We ran PET-OMat-S (machine-learned potential) on Ga3AlPBi3 in Amm2 and found that its formation energy is 0.02 eV per atom.